Computed values

Fe2CoNi [P4/mmm] / LAK / electronic density of states near the Fermi level (within about 0.2 eV): 0.896 states/eV per atom / average Fermi velocity: 3.395 10⁵ m/s / spin polarization ratio near the Fermi energy: -71.07 % / largest local magnetic moment (spin contribution): 3.090 μB
MnCl₂, ultrathin sheet / WC / VBM depth below vacuum: 6.15 eV
Zn₄S₃Te [P3m1] / r²SCAN / atomic volume: 21.7 A^3/atom
Mg2AsI [R3m], -1.5% uniaxial strain along [11-20] / MACE-MPA-0 (machine-learned potential) / atomic volume: 32.0 A^3/atom
ScBiAl₂O₆ [R3], -0.8% axial strain in the [1-100] direction / GGA-PBE / lattice parameter a: 5.245 Å / lattice constant c: 13.39 Å / theoretical density: 6.272 g cm⁻³ / average nearest-neighbor distance: 1.967 Å / shortest center-to-vertex distance in the O coordination polyhedron: 1.877 Å / largest O–ligand distance in the first coordination shell: 2.348 Å
Ta₂Mo [Fmmm] / PET-OMAD-S (machine-learned potential) / E_form: -0.06 eV atom⁻¹
PtSi [P6₃mc] / GGA-PBE / bulk elastic modulus: 101 GPa
HfSi₃C₂Ge₂ [P3m1], at 6 GPa / rev-vdW-DF2 / lattice parameter a: 3.011 Å / lattice constant c: 14.84 Å / theoretical density: 6.157 g cm⁻³ / average nearest-neighbor distance: 2.122 Å
L10 MnGa [P4/mmm], at 6 GPa / GGA-PBE / net magnetic moment μ: 1.21 Bohr magnetons per atom
LiBeAs [P4/nmm], +2% uniaxial strain along [100], other dimensions held / DFT-LDA (remark: without LO-TO splitting) / highest optical phonon frequency at Γ: 563 cm^-1
β-Ga2O3 [C2/m], +2.4% biaxial strain in the (001) plane / GFN1-xTB (tight binding) / strain energy: 9.887 meV per atom / average in-plane stress (tensile positive): 5.675 GPa
A-type Lu2O3 [P-3m1], -0.75% biaxial strain in the (0001) plane / GGA-PBEsol / lowest zone-centre optic mode frequency (negative when imaginary): 100.7 cm^-1
Hf₂SSeTe₂ [Cm], ε_biax = -1% in the (100) plane / PBE+D3(BJ) / electronic density of states near the Fermi level (within about 0.4 eV): 0.220 states/eV per atom / strain energy: 1.825 meV per atom / average in-plane stress (tensile positive): -1.076 GPa
Cs₂Te [P6₃/mmc] / GGA-PBEsol / elastic tensor component C33: 20.83 GPa / elastic tensor component C44: 7.10 GPa
Ti₂ZrO₆ [Immm] / GGA-PBEsol (remark: doubtful) / directional harmonic mean hole mass ⟨1/mh*⟩⁻¹: 0.612 m0
Sr₂HfRuO₆ [I4/m], +2.4% axial strain in the [100] direction / SCAN / net magnetic moment μ: 0.00 Bohr magnetons per atom
Mn₁₅Fe₈B₆ [Fm-3m] / GGA-PBE / largest local magnetic moment (spin contribution): 2.730 μB
AlB₂N₃ [Cmcm] / rev-vdW-DF2 / atomic volume: 10.5 A^3/atom
rutile MoO₂ [P4₂/mnm], initial space group P21/c / GGA-PBE / E_form: -1.78 eV atom⁻¹ [measured: formation enthalpy = -130 kcal/mol, or -1.879 eV/atom (tetragonal, TiO2 type, 298 K)]
Te [Pm-3m], +4.5% [110]/[001] shear strain / GGA-PBEsol / calculated electronic band gap: 0.00 eV [measured: unstrained Te (P3121): band gap = 0.34 eV (bulk)]
Al₂PAs [Cm] / GFN1-xTB (tight binding) / atomic volume: 21.4 A^3/atom
AgCuAs₂S₂ [Pmn2₁], ε_biax = -1% in the (010) plane / SevenNet-0 (machine-learned potential) / strain energy: 0.733 meV per atom / average in-plane stress (tensile positive): -0.524 GPa
Zr6BSnSi [P-62m] / GGA-PBEsol (remark: doubtful) / electronic density of states near the Fermi level (within about 0.4 eV): 0.728 states/eV per atom
SnGeSi4O12 [C2], +2% biaxial strain in the (001) plane, other dimensions held / PET-OMat-S (machine-learned potential) / strain energy: 3.280 meV per atom / average in-plane stress (tensile positive): 1.796 GPa
Al₄GaN₅ [R-3m] / DFT-LDA / me*: 0.45 m0
Sn₃PtSe₈ [P-3m1] / rVV10 / lattice parameter a: 3.909 Å / lattice constant c: 23.16 Å / theoretical density: 6.410 g cm⁻³ / average nearest-neighbor distance: 2.732 Å
YGaO₃ [R32], R32 site ordering, fraction of unlike pairs = 57% / GGA-PBEsol / theoretical density: 5.733 g cm⁻³ / average nearest-neighbor distance: 2.029 Å / lattice parameter a: 5.371 Å / lattice constant c: 28.75 Å
ScZnInO4 [R3m], +2% biaxial strain in the (0001) plane / GGA-PBEsol / lowest zone-centre optic mode frequency (negative when imaginary): 80.09 cm^-1 / one-third of the trace of the high-frequency dielectric tensor: 4.740 / long-wavelength index of refraction (isotropic average): 2.177
Ba₂SnPbO₆ [P4/mmm] / MACE-MPA-0 (machine-learned potential) (remark: without LO-TO splitting) / highest optical phonon frequency at Γ: 608 cm^-1
BiSH [P4/nmm] / GGA-PBE / atomic volume: 17.2 A^3/atom
Zn₃S₂Se [P3m1] / PBE+D3 / calculated minimum direct band gap: 1.487 eV
Hg₂ZnTe₃ [C2], ε_biax = +1% in the (100) plane / GGA-PBE / average in-plane stress (tensile positive): 0.077 GPa